| crystal | space group | system | method | remark | result |
|---|---|---|---|---|---|
| Sn5Ge6C | Pm | - | PET-OMAD-S (machine-learned potential) | - | volume 25.0 Å³/atom |
| orthorhombic Mn5V3 | Cmmm | - | PBEsol | - | net moment 0.24 μB/atom |
| hexagonal CaZnSi | P63/mmc | -0.75% biaxial strain parallel to (0001) | HSE06 | - | density of states within about 0.2 eV of the Fermi level 0.113 states/eV per atom |
| C13H10N4O5 | C2 | - | HSE06+D3(BJ) | doubtful: it includes the strain energy of another functional's geometry | energy of formation -0.14 eV/atom |